According to revTPSS, PtAuO2 (P2/m) has a density of states within about 0.2 eV of the Fermi energy of 0.387 states/eV per atom.
According to HSE06, orthorhombic Ag1 Co7 Cu1 Sn3 (Imm2) has a calculated bandgap of 0.0 eV.
At the HISS level, tetragonal Cd1 Mg1 Sb4 Sn2 (I-4) (same cell size and shape as MgZnSn2Sb4) shows a calculated lowest direct bandgap of 1.233 eV.
According to r2SCAN+rVV10, rhombohedral Mn1 O8 Zr3 (R-3m) (remark: doubtful) has a harmonic mean of the directional hole effective masses of 0.970 mₑ.